Calculated properties

According to r2SCAN+U shifted to the HSE06 gap, NaUGeO5 [C2/c] has a refractive index extrapolated to infinite wavelength of 1.84, an optical permittivity ε_opt of 3.37, a real refractive index (589 nm) of 1.87, a Δn(λ → ∞) of 0.066, a birefringence at 589 nm of 0.073 and an Abbe number (νd) of 35. At the DFT (r2SCAN) level, Nb3P2 [Pnma] shows an average net Bader charge per Nb atom of 1.00 e and an average net Bader charge per P atom of -1.50 e. At the DFT (r2SCAN) level, GaCr2O6 [P42/mnm] shows a TC of 474 K, a magnetic transition temperature (MFA) of 669 K, a TCW of 669 K and a magnon bandwidth W of 414 meV. According to DFT (r2SCAN), TiTaAlC [P6_3mc, No. 186] has a reflectivity at 450 nm of 43 %, a reflectivity at 550 nm of 42 %, a reflectivity at 633 nm of 46 % and a reflectivity at 650 nm of 48 %. According to r2SCAN+rVV10, Y6IrCl10 [P-1, No. 2] has a DOS at the Fermi level (SOC included) of 0.12 per eV per atom and a spin-orbit-corrected cohesive energy E_coh of 4.95 eV atom⁻¹. According to DFT (r2SCAN), Sc2CrAgC [P4/mmm, No. 123] has a C 2p electron count per atom (filled states) of 3.5 and a barycentre of the filled part of the C 2p band referenced to the Fermi energy of -3.18 eV. At the DFT (r2SCAN) level, NbPd2Pt3 [P2_1/m, No. 11] shows a L* (CIELAB colour) of 84, a redness (a*) of 0.00, a b* of 1 and a chroma in the CIE L*a*b* colour space of 1. According to DFT (r2SCAN), Cu3SbSe4 [P-43m, No. 215] has a Se-site field-gradient asymmetry parameter of 0.00. According to DFT (r2SCAN), Sc3CuAu2In3 [P-62m, No. 189] has a position of the reflectivity dip of 440 nm and a dip reflectivity R_dip of 44 %. At the DFT (r2SCAN) level, Ba6In2Bi [Immm] shows a closest In–In contact distance of 3.06 angstrom, a minimum barium–indium bond distance d_min of 3.50 angstrom and a minimum barium–bismuth bond distance d_min of 3.75 angstrom. According to DFT (r2SCAN), Sc2MgPd4Al [P4/mmm, No. 123] has a formation energy of -0.90 eV atom⁻¹. According to DFT (r2SCAN), Sr2AuZn4Ga3 [P-4m2] has an absorption cross section per particle volume (C_abs/V) for a small sphere immersed in water, 400 to 700 nm of 21 μm²/μm³ and an absorption cross section per particle volume (C_abs/V) for a small sphere immersed in water, 700 to 1350 nm of 5.0 μm²/μm³. At the r2SCAN + spin-orbit coupling level, V2Co9Al [P4/mmm, No. 123] shows an orbital moment of V for c-axis magnetisation of -0.017 Bohr magnetons and a local orbital moment on V for spin quantisation along the a axis of -0.016 Bohr magnetons. At the r2SCAN+rVV10 level, K4SrCl6 [R-3c] shows a hull distance of 45 meV per atom, a cohesion energy of 3.65 eV atom⁻¹ and a density of 2.29 g/cm³. According to DFT (r2SCAN), LaPd4In2Ga [R-3m, No. 166] has a calculated energy band gap of 0.00 eV. At the DFT (r2SCAN) level, ScHf2NbC4 [P2/m] shows a volume per atom of 12.1 Å³/atom. At the DFT (r2SCAN) level, V5Fe4Co [P4/mmm, No. 123] shows an interband contribution to ε2 at 3 eV of 25 and an interband contribution to ε2 at 5 eV of 9.2. At the DFT (r2SCAN) level, LiFeP [P4/nmm, No. 129] shows a bulk modulus K of 52 GPa. At the DFT (r2SCAN) level, NbV2Pt [P4_2/mmc, No. 131] shows an unscreened plasma frequency of 2.55 eV, a vF,rms of 2.12 ×10⁵ m/s, a bulk resistivity × electron mean free path of 17.5 ×10⁻¹⁶ Ω m², an ωp,min of 2.41 eV, a maximum plasma frequency of 2.80 eV and a resistivity scaling figure of merit ρλ for the best axis of 15.5 ×10⁻¹⁶ Ω m². At the DFT (r2SCAN) level, Pd2Pt7CuSb2 [Cmmm, No. 65] shows a DOS at EF of 0.65 per eV per atom. According to r2SCAN+U, LaCu3Ni4O12 [Im-3, No. 204] has a magnetization of 0.24 T and a spin polarization ratio at the Fermi level of 100 %. At the r2SCAN+rVV10 shifted to the HSE06 gap level, ordered K1.5Li0.5NpS3 [C2/m, No. 12] shows a refractive index at 589 nm normal to the ab plane of 2.14, a RI at 589 nm (vibration direction 32° from a) of 2.34 and an index of refraction at 32° to the b-axis for a wavelength of 589 nm of 2.40. At the r2SCAN+rVV10 level, NaTlCuI3 [P21/m] shows an average net Bader charge per Na atom of 0.86 e, an average net Bader charge per Tl atom of 0.60 e, an average net Bader charge per Cu atom of 0.36 e and an average net Bader charge per I atom of -0.61 e. At the hybrid DFT (HSE06) level, Ba2AgNi3F12 [C2/m] shows a maximum absolute local magnetic moment on Ni (atomic-sphere integration) of 1.75 Bohr magnetons and a maximum absolute local magnetic moment on Ag (atomic-sphere integration) of 0.61 Bohr magnetons.